Crystal  Symmetry  Functional  net magnetization per magnetic atom after relaxation of the spin directions [Bohr magnetons]
SrBiMnFeO6  R3  r2SCAN+U  4.00
Mg2O7Ru2  I4122, tetragonal  r2SCAN meta-GGA  0.00
Bi2NiO6Tc  R3, rhombohedral  r2SCAN+rVV10  0.50
CuFeO5Rh2  P-6m2, hexagonal  r2SCAN+U  0.00
MoO6Zr2  P-1, triclinic  r2SCAN+U  2.00
ordered Ba1.5Sr0.5MgIrO6  Pn-3m, cubic  r2SCAN meta-GGA  0.00
FeO3V  C2/m, monoclinic  r2SCAN meta-GGA  1.50
CMn2N2S2  C2/m, monoclinic  r2SCAN+rVV10  0.00
IrMoO6  R-3  r2SCAN+U  0.00
ordered Ba1.5Sr0.5TaMoO6  Pn-3m, cubic  r2SCAN meta-GGA  0.00
Cr2Ge3Mn3O12 garnet  -  r2SCAN+U  4.20
MgMoO3  Cmcm, orthorhombic  r2SCAN+U  0.00
Ba8CuO24W3Y4  I4/mmm, tetragonal  r2SCAN+U  0.00
KO6OsSrTi  F-43m, cubic  r2SCAN+U  0.00
CuLaO6RuSr  Pc, monoclinic  r2SCAN+U  0.00
CaCu3O4  Pm-3n, cubic  r2SCAN+U  0.00
O4TiV2  Imma, orthorhombic  r2SCAN+U  0.00
NaMn2FeO4  Pmn21  r2SCAN+U  1.67